When Fe9O10 (space group P-1) is calculated with r²SCAN (remark: not the ground state), the lattice constant a is 5.126 Å, the lattice constant b is 6.014 Å, the lattice constant c is 6.769 Å, the density is 5.787 g/cm³ and the mean distance to the nearest neighbour is 2.036 Å.

We ran PBEsol+D3 on CuInSi2O6 (space group R3) (under biaxial strain of +0.5% in the (0001) plane) and found that its theoretical band gap is 0.35 eV.

When Hf2ZrTiO8 (space group Pm) is calculated with HSE06, the theoretical band gap is 5.07 eV.

When PdAl8 (space group I4/mmm) is calculated with BLYP (remark: doubtful), the density of states within about 0.2 eV of the Fermi level is 0.407 states/eV per atom.

When C6H4Br2O2Se (space group Pc) is calculated with r2SCAN+rVV10, the theoretical smallest direct gap is 3.285 eV.

When W2PtCo2Si4 (space group P3m1) is calculated with PET-OMat-S (machine-learned potential), the energy of formation is -0.10 eV/atom.

When Cu2ZnGeSTe3 (space group Amm2) (under an applied pressure of 3 GPa) is calculated with WC, the density of states within about 0.4 eV of the Fermi level is 0.329 states/eV per atom.

We ran optB88-vdW on Pt5Ni4Co (space group P4/mmm) and found that its net moment is 0.59 μB/atom.

We ran r²SCAN on In2Ga5P7 (space group R3m) (+1.5% [0001] uniaxial strain) and found that its mean transverse strain is -0.284 %.

We ran GGA-PBEsol on TiRu3 (space group I4/mmm) and found that its bulk modulus is 273 GPa.

We ran DD-r2SCANH on C2H8IN (space group C2/m) (at 1.5 GPa) and found that its theoretical band gap is 7.28 eV.

When cubic PbZrO3 is calculated with RPA@r2SCAN, the energy of formation is -2.64 eV/atom.

When TaTiSn2Se8 (space group C2/m) is calculated with r²SCAN, the volume is 26.0 Å³/atom.

We ran SG4 on Hg4CdSe2Te3 (space group R3m) (remark: doubtful: it includes the strain energy of another functional's geometry) and found that its energy of formation is -0.19 eV/atom.

We ran rVV10 on C14H12N2O4 (space group P-1) (+0.8% biaxial strain in the (001) plane) (remark: doubtful) and found that its hole mass (harmonic mean over directions) is 4.165 m_e.

We ran optB88-vdW on Ba2Mg4GaSn3 (space group P-4m2) (+1.5% [001] uniaxial strain) and found that its density of states within about 0.2 eV of the Fermi level is 0.366 states/eV per atom.

We ran LDA on Li4TiS4 (space group I-42m) and found that its hole mass (harmonic mean over directions) is 1.450 m_e.

We ran PET-OMat-S (machine-learned potential) on Hf2SnO (space group Fdd2) (at 8 GPa) and found that its volume is 17.2 Å³/atom.

We ran HSE12s on C26H12Cl4GaTe14 (space group P21/m) and found that its theoretical band gap is 0.00 eV.

We ran HSE06 on ZnHg2SSe2 (space group P3m1) (under an applied pressure of 3 GPa) and found that its theoretical band gap is 0.00 eV.

We ran PET-MAD-S 1.6 (machine-learned potential) on Y8C2BiPb3 (space group Amm2) (under biaxial strain of -0.8% in the (001) plane) and found that its volume is 26.3 Å³/atom.

When ZnGa2S4 (space group P-3m1) is calculated with HSE06+D3, the mean electron mass is 0.26 m_e.

We ran GW (G0W0 from r2SCAN) on AuCl3 (space group P21/c) and found that its theoretical smallest direct gap is 3.710 eV.

We ran HSE06 on Ca2TiSnPN3 (space group Pm) (in the Ca2ZrSnPN3 lattice) and found that its theoretical band gap is 0.63 eV.